Computed values

When neutral Mn on the Sb site in PbSb2O6-type MnSb₂O₆ (27-atom cell, from the pure elements) is calculated with r²SCAN+rVV10 (remark: doubtful: it includes the strain energy of another functional's geometry), the defect formation enthalpy ΔH_f is -0.04 eV.